We ran DFT (r2SCAN) on IrGa3 (space group Cmcm) and found that its interband contribution to ε2 at 0.5 eV is 28, its interband contribution to ε2 at 0.75 eV is 30, its interband contribution to ε2 at 1 eV is 36, its interband contribution to ε2 at 1.25 eV is 28, its interband contribution to ε2 at 1.5 eV is 22 and its interband contribution to ε2 at 2 eV is 19.
We ran DFT (r2SCAN) on Ti2Nb4In3C3 (space group C2/c) and found that its ρ × λ (worst axis) is 35.6 ×10⁻¹⁶ Ω m².
We ran DFT (r2SCAN) on Cs2PbZnO4 (space group I-4) and found that its in-plane electron effective mass m*ab is 0.46 mₑ and its electron mass parallel to the c-axis is 0.41 mₑ.
When BaMgAuSn2 (space group I-4m2) is calculated with DFT (r2SCAN), the intraband plasma frequency is 4.14 eV, the r.m.s. Fermi speed is 8.42 ×10⁵ m/s, the ρ0λ product is 24.6 ×10⁻¹⁶ Ω m², the min. plasma freq. is 3.88 eV, the highest plasma frequency ωp in any direction is 4.27 eV and the resistivity × MFP along the best axis is 23.3 ×10⁻¹⁶ Ω m².